With LDA on r²SCAN+rVV10 geometries, we obtain for a shorted capacitor of polar (Pca21) Hf0.5Zr0.5O2 (001) on Ti-ended TiN(111) and under Nb-ended NbN(111) (8 cation planes thick, ordered alloy, rock-salt TiN and rock-salt NbN strained to fit the film, abrupt single-domain model, polarization counted from cubic fluorite) (remark: not checked against measurements; an electrode reconstructed; a band edge may be pinned at the Fermi level; electrons in the film probably pin an interface's barrier) a difference between the polarities in the two interfaces' mean electron barrier (polarized up minus down) of -0.06 eV.